Calculated properties

CuGeAsS (No. 160), interstitial hydrogen | r2SCAN with HSE06 band edges | ε(+/0) − Ev 0.37 eV | Ec − ε(+/0) 0.02 eV
xenotime-type LuAsO4 (1 1 0) surface, terminated by 2 O over LuAs, from the bulk band edges | r2SCAN | ionization potential (IP) 8.6 eV
Li3TlTiS4 (No. 215), titanium on the lithium site | r2SCAN+rVV10 with HSE06 band edges | ε(0/-) − Ev 3.29 eV | Ec − ε(0/-) 0.31 eV
YZnPO (No. 166), interstitial hydrogen, in the growth limit that most favours this defect | r2SCAN with HSE06 band edges | E_form (EF at midgap) 0.76 eV
Nb5Se8 (C2/m) | r2SCAN+rVV10 | mean atomic volume 21 A^3/atom
Bi2In4S9 (P-3c1), F on S's site, site 12g at 0.03 0.38 0.92 | HSE06 (remark: further charges may be stable) | ε(+/-) − Ev 1.87 eV | Ec − ε(+/-) 0.08 eV
CdAlBiTe (No. 160), neutral cadmium vacancy, Cd-rich limit | r2SCAN+rVV10 | E_f (unrelaxed) 2.34 eV | Δμ_tot 0.0 μB
Ba2Rh3IrGe4 (1 0 0) surface (No. 115), terminated by BaRhIrGe2 over BaRh2Ge2 and, on the other side, terminated by BaRh2Ge2 over BaRhIrGe2 | r2SCAN | average surface energy 1.34 J/m^2 | azimuthally averaged mean surface stress (tensile > 0) 0.6 N/m
PdPt3Cu2 (P-3m1), (10-11) surface, ending in PdCu2 over 3 Pt | r2SCAN | workfunction 4.9 eV
Cs2WO4 (1 0 0) surface (No. 62), terminated by Cs over 3 O, W and CsO, from the bulk band edges | r2SCAN | CBM depth below vacuum 0.9 eV
LiNO3·3H2O (0 0 1) surface (No. 63), terminated by half a plane of Li over O, from the bulk band edges | r2SCAN+rVV10 | CBM depth below vacuum 3.0 eV
Be2C (Fm-3m), interstitial Be | HSE06 (remark: further charges may be stable) | ε(2+/+) − Ev 1.84 eV | Ec − ε(2+/+) 0.08 eV | ε(+/0) − Ev 1.89 eV | Ec − ε(+/0) 0.02 eV
Rb2CoCl4 (0 0 1) surface (No. 62), terminated by Rb over 2 Cl | r2SCAN+U+rVV10 | E_surf 0.2 J/m^2
K2AgSb (No. 63), barium at the potassium position | HSE06 | ε(+/0) − Ev 1.64 eV | Ec − ε(+/0) 0.05 eV
AgCuAl2Te4 (I-42m), self-trapped electron | r2SCAN+rVV10 (remark: no self-trapped carrier was found) | energy gain of the trapped state over the delocalized state 0.00 eV
Gd0.125Sc0.875AlO3 (Pnma), random alloy | r2SCAN | mean atomic volume 9 A^3/atom